According to DFT-PBEsol, orthorhombic Hf24VGe15 (Imm2) has a D_calc of 12.26 g cm⁻³, a decomposition energy ΔEd (compound minus competing phases) of 48 meV atom⁻¹ and a total DOS at the Fermi energy of 0.71 per eV per atom.

According to DFT-r2SCAN, monoclinic Y7V8MoO32 (13-1) (C2) (remark: may be polar) has a surface formation energy of 0.98 J m-2.